Simulation summary

Formula, Symmetry, System, Theory, Remark, Result
La6NSe3S2, C2/m, "(010) surface, 18.4 Å film", r2SCAN, -, electronic density of states near the Fermi level (within about 0.2 eV) 0.501 states/eV per atom
CaAuZn3, #107, "(100)-oriented surface, 6.1 Å film", PBEsol, doubtful, electronic density of states near the Fermi level (within about 0.2 eV) 0.470 states/eV per atom
Y5RuCu4, #123, "(110)-oriented surface, 9.6 Å film", r2SCAN, -, electronic density of states near the Fermi level (within about 0.2 eV) 0.787 states/eV per atom
B2 BeCu, -, "(110)-oriented surface, 15.1 Å film", r²SCAN+D4, -, electronic density of states near the Fermi level (within about 0.2 eV) 0.281 states/eV per atom
La8Al2Ge, #12, "(001)-oriented surface, 6.7 Å film", r²SCAN+SOC, -, electronic density of states near the Fermi level (within about 0.2 eV) 1.086 states/eV per atom
TiPdNiSn, #216, -, PBEsol, -, electronic density of states near the Fermi level (within about 0.2 eV) 0.646 states/eV per atom; average Fermi velocity 3.160 10⁵ m/s; C11 163.9 GPa; C12 171.8 GPa; C44 63.05 GPa
Ti4CrGe3, #140, "(101)-oriented surface, 8.8 Å film", HSE12s, -, electronic density of states near the Fermi level (within about 0.2 eV) 0.561 states/eV per atom
V6Mo, #12, -, PBEsol, -, electronic density of states near the Fermi level (within about 0.2 eV) 1.469 states/eV per atom; Voigt–Reuss–Hill shear modulus 45.21 GPa; Hill-averaged Young's modulus 126.5 GPa; νH 0.399; vL (polycrystal) 6.112 km/s; transverse elastic wave velocity in the polycrystal 2.509 km/s
RuZn2Si, #194, -, LDA, doubtful, electronic density of states near the Fermi level (within about 0.2 eV) 0.396 states/eV per atom
Ti3Cu4Al2, #164, -, PBEsol, -, electronic density of states near the Fermi level (within about 0.2 eV) 0.563 states/eV per atom; spin polarization around the Fermi energy 25.42 %; Voigt–Reuss–Hill shear modulus 60.55 GPa; Hill-averaged Young's modulus 159.0 GPa; C11 246.8 GPa; C12 105.8 GPa
Cu2I3, #9, "(010)-oriented surface, 6.1 Å film", PBEsol, -, electronic density of states near the Fermi level (within about 0.2 eV) 1.411 states/eV per atom
TaIr5, #65, "(010)-oriented surface, 5.8 Å film", HSE06, -, electronic density of states near the Fermi level (within about 0.2 eV) 0.621 states/eV per atom
LaPtInGa2, #129, "(100)-oriented surface, 6.6 Å film", r²SCAN+D3(BJ), -, electronic density of states near the Fermi level (within about 0.2 eV) 0.519 states/eV per atom
TaNb2As, #82, "(100)-oriented surface, 10.3 Å film", r2SCAN, -, electronic density of states near the Fermi level (within about 0.2 eV) 0.716 states/eV per atom
MgTi2Pt2, #127, "(101)-oriented surface, 9.6 Å film", r²SCAN+SOC, "doubtful: the cells may differ in a second way, such as a distortion that only some of them made, so their differences needn't come from the stated change", electronic density of states near the Fermi level (within about 0.2 eV) 0.804 states/eV per atom
Co3Pt4Ni2, -, "(100) film, about 8 Å thick (on the ordered crystal's own axes)", PBEsol, -, electronic density of states near the Fermi level (within about 0.2 eV) 1.210 states/eV per atom; spin polarization around the Fermi energy -59.99 %; maximum local spin moment 2.042 Bohr magnetons
Sn2Se3, R-3c, "(0001) surface, 9.7 Å film", TM, doubtful: the cell isn't fully relaxed, electronic density of states near the Fermi level (within about 0.2 eV) 0.586 states/eV per atom
BaPtPdIn2, P4/nmm, "(100) surface, 9.5 Å film", PBEsol, "doubtful: the cells may differ in a second way, such as a distortion that only some of them made, so their differences needn't come from the stated change", electronic density of states near the Fermi level (within about 0.2 eV) 0.542 states/eV per atom
HfAgZn, #189, "(10-10)-oriented surface, 6.7 Å film", BEEF-vdW, -, electronic density of states near the Fermi level (within about 0.2 eV) 0.815 states/eV per atom
HfZr2, P6/mmm, "(10-10) surface, 17.1 Å film", HSE06, -, electronic density of states near the Fermi level (within about 0.2 eV) 0.653 states/eV per atom
Ag2In, -, "(001) surface slab, about 12 Å thick ({0001} on the underlying hexagonal axes), with Sn for the outermost In", HSE06, -, electronic density of states near the Fermi level (within about 0.2 eV) 0.291 states/eV per atom
YMnPdSi2, #119, -, optB88-vdW, -, electronic density of states near the Fermi level (within about 0.2 eV) 0.611 states/eV per atom
BaAuAgGe2, #119, "(100)-oriented surface, 4.6 Å film", PBEsol, -, electronic density of states near the Fermi level (within about 0.2 eV) 0.637 states/eV per atom
SrPdCuGe2, I-4m2, -, HSE12, -, electronic density of states near the Fermi level (within about 0.2 eV) 0.356 states/eV per atom